IrSi (space group Pnma), Co migration by the interstitial mechanism, axes b < a < c / r²SCAN / q<sub>Bader</sub>(Co) at the transition state -0.03 e / Co magnetic moment at the saddle point 1.55 μB / relaxation volume at the saddle point 12.7 Å3 / shortest Co–Si separation in the transition-state geometry 2.18 Å / shortest Co–Ir separation in the transition-state geometry 2.42 Å